Computed values

crystal; case; theory; remark; stable charge state for EF from EV to EC in GaN [e]
Mg on Ga's site with added H near the interface of Al2O3 on GaN(0001); 6.2 Å into the GaN from interface 1, the Ga face, (0001), of GaN against Al2O3; HSE06 hybrid DFT; "one site in one model; shallow levels aren't counted"; 0.00
C_N near the Si3N4/GaN heterointerface on the polar faces; 6.0 Å into the GaN from interface 2, the N face, (000-1), of GaN against Si3N4; HISS; "one site in one model; shallow levels aren't counted"; -1